First-principles data

tetragonal (P4mm) PbTiO₃(001) sandwiched between short-circuited Pt(001) electrodes (17 cation planes thick, ending in TiO2, fcc Pt strained to fit the film, abrupt single-domain model, with Nb in place of all the outermost cations at its top interface, polarized away from the top interface) was studied in PBEsol on r2SCAN+rVV10 geometries (remark: the same calculation in HSE06 missed its lab check; a band edge may be pinned at the Fermi level), where its electron Schottky barrier height with polarization pointing away from the interface equals 0.27 eV, its electron barrier height for polarization directed toward the interface equals 0.38 eV, its EF − EV at the interface that the polarisation points away from equals 1.43 eV and its depth of the valence-band maximum below the electrode Fermi level (P toward the interface) equals 1.33 eV.

Within PBEsol on r2SCAN+rVV10 geometries, a ferroelectric Pca2_1 Hf₀.₅Zr₀.₅O₂(001) film sandwiched between Mo(110) electrodes under short-circuit conditions (8 cation planes thick, ordered alloy, bcc Mo strained to fit the film, abrupt single-domain model, polarization counted from cubic fluorite, with 1/6 O removed for each outermost cation at its top interface, polarized toward the top interface) (remark: the same calculation in HSE06 missed its lab check) is found to have an electron Schottky barrier height with polarization pointing away from the interface of 1.40 eV, an electron barrier height for polarization directed toward the interface of 1.27 eV, an EF − EV at the interface that the polarisation points away from of 2.65 eV and a depth of the valence-band maximum below the electrode Fermi level (P toward the interface) of 2.78 eV.

Within TASK on r2SCAN+rVV10 geometries, a ferroelectric Pca2_1 Hf₀.₅Zr₀.₅O₂(001) film sandwiched between W(110) electrodes under short-circuit conditions (8 cation layers, chemically ordered alloy, body-centered cubic W strained into lattice match with the film, sharp-interface monodomain model, P relative to Fm-3m fluorite, top-interface O excess of 1/6 per terminating cation, polarized from bottom to top) (remark: the same calculation in HSE06 missed its lab check) is found to have an electron Schottky barrier height with polarization pointing away from the interface of 1.94 eV, an electron barrier height for polarization directed toward the interface of 2.23 eV, an EF − EV at the interface that the polarisation points away from of 3.41 eV and a depth of the valence-band maximum below the electrode Fermi level (P toward the interface) of 3.11 eV.

a ferroelectric Pca2_1 Hf₀.₅Zr₀.₅O₂(111) film sandwiched between Ru(0001) electrodes under short-circuit conditions (10-cation-layer ordered-alloy film, hcp Ru coherently strained to it, single domain, atomically abrupt interfaces, cubic fluorite as the polarization reference) was studied in LDA on r2SCAN+rVV10 geometries (remark: the same calculation in HSE06 missed its lab check), where its electron Schottky barrier height with polarization pointing away from the interface equals 1.52 eV, its electron barrier height for polarization directed toward the interface equals 1.72 eV, its EF − EV at the interface that the polarisation points away from equals 2.45 eV and its depth of the valence-band maximum below the electrode Fermi level (P toward the interface) equals 2.25 eV.